Calculated properties

Compound	Space group	System	Functional	Remark	Result	experiment
IrZn2Cu4	R3m	-	PET-OMat-S (machine-learned potential)	-	bulk modulus 137 GPa	-
TaPd	P4/nmm	+2% uniaxial strain parallel to [100]	PET-OMat-S (machine-learned potential)	-	energy relative to the unstrained cell 0.531 meV/atom; uniaxial stress, positive in tension 0.523 GPa	-
NbW8	I4/mmm	-	r2SCAN	-	density of states within about 0.2 eV of the Fermi level 0.369 states/eV per atom	-
Ba6SiGeO2	P4/mmm	-	HSE06	-	calculated band gap 0.0 eV	-
CaInI3	R3m	-	DD-r2SCANH	-	calculated band gap 5.1 eV	-
MnGa2Al6	P-62c	-	HSE06	doubtful: it includes the strain energy of another functional's geometry	formation energy 0.2 eV per atom	-
ordered Si0.5Ge0.5	Pnnm	lattice parameters set to SiSn values	r2SCANh	-	calculated band gap 0.2 eV	Si0.5Ge0.5 (alloy, amorphous): optical gap 1.45 eV (film, hydrogenated a-Si,Ge:H, about 50 at.% Ge, glow discharge, Tauc plot)
Rb2SiAsP	Ima2	on the lattice of K2SiAsP	PBEsol	-	calculated smallest direct gap 1.586 eV	-
Ag2MnSnS4	I-4	-	r2SCAN	-	shear modulus (Hill average) 14.10 GPa; Young's modulus (Hill average) 39.13 GPa; largest spin moment on one atom 4.312 μB; Poisson's ratio (Hill average) 0.387; longitudinal speed of sound in a polycrystal 4.100 km/s; transverse speed of sound in a polycrystal 1.760 km/s	-
H4Hg2N2BrCl	Pmm2	-2.4% isotropic strain within the (001) plane	PBEsol	-	volume 15 Å³ per atom	-
CoAl6	R-3m	-	EAM (force field)	-	shear modulus (Hill average) 32.01 GPa; Young's modulus (Hill average) 84.13 GPa; elastic constant C11 146.9 GPa; elastic constant C12 67.62 GPa; elastic constant C13 52.13 GPa; elastic constant C33 80.84 GPa	-
Ba2IrO4	I4/mmm	-0.8% isotropic strain within the (100) plane	r2SCAN+SOC	-	density of states within about 0.2 eV of the Fermi level 0.430 states/eV per atom	-
TiV3O8	Pm	-	PBEsol	-	net magnetic moment 0.2 μB per atom	-
C14H4I6N4	P-1	-	optPBE-vdW	-	formation energy 0.1 eV per atom	-
Co3Pt5	Pmm2	on the lattice of Co3Ni5	r2SCAN	-	density of states within about 0.2 eV of the Fermi level 0.749 states/eV per atom; spin polarisation near the Fermi level -32.29 %; largest spin moment on one atom 1.890 μB	-
Pd8Sn2Bi	C2/m	-1.6% uniaxial strain parallel to [100]	HSE06	-	volume 17 Å³ per atom	-
CdSiBr6	R-3	-	r2SCAN	-	elastic constant C33 65.63 GPa; elastic constant C44 15.67 GPa; Poisson's ratio (Hill average) 0.277; longitudinal speed of sound in a polycrystal 3.200 km/s; transverse speed of sound in a polycrystal 1.777 km/s; elastic Debye temperature 195.7 K	-
KNaAl2Ge2	P4mm	at 2 GPa	PBEsol	-	lowest optical phonon at the zone centre (negative if imaginary) 69.48 cm⁻¹	-
Pr2Fe2O3Se2	I4/mmm	-	LDA (VWN)	-	net magnetic moment 1.1 μB per atom	-
CdZn3Se3Te	Imm2	-	PBEsol	-	volume 25 Å³ per atom	-
Na2SiMoN4	I-4	-	mTASK	-	calculated smallest direct gap 3.449 eV	-
TiRuNi3Al3	Amm2	+1.6% uniaxial strain parallel to [100]	SevenNet-l3i5 (machine-learned potential)	-	volume 13 Å³ per atom	-
CsPO2	P3121	-	r2SCAN	-	volume 23 Å³ per atom	-
C22H18O2	P-1	at a pressure of 2 GPa	rev-vdW-DF2	doubtful	mean electron effective mass 4.90 electron masses	-
Mn4Se3S	P-43m	-	GAM	not the ground state	volume 27 Å³ per atom	-
Mn2FeF9	C2/c	-	PBE+U	-	lattice constant a 7.622 Å; lattice constant b 12.85 Å; lattice constant c 7.758 Å; β of the conventional cell 90.60 °	-
Mg7Se5Te2	R3m	+1% uniaxial strain parallel to [11-20]	r2SCAN	-	mean electron effective mass 0.22 electron masses	-
Y2AuPd3	P4mm	-	r2SCAN	-	lowest optical phonon at the zone centre (negative if imaginary) 52.77 cm⁻¹	-
omega-Ti	-	strained +1.2% in shear between [11-20] and [1-100]	GFN1-xTB (tight binding)	-	energy relative to the unstrained cell 0.450 meV/atom; shear stress 0.646 GPa	-
ordered SnSe0.75Te0.25	-	two-dimensional (2D) nanosheet, isotropic in-plane strain of +0.75%	HSE06	-	calculated band gap 1.5 eV	-
MgTi3Ni4	R-3m	-	SevenNet-0 (machine-learned potential)	-	volume 14 Å³ per atom	-
MnTi2S4	C2/m	at a pressure of 2 GPa	PBEsol	-	net magnetic moment 0.4 μB per atom	-